Calculated properties

With DFT-r2SCAN, we obtain for the point defect Cd_Sb in Rh₄Zn₃Sb [I4/mmm, tetragonal] (sublattice concentration 1/4) a D(E) averaged from about 0.4 eV below to about 0.4 eV above EF of 0.303 states/eV per atom.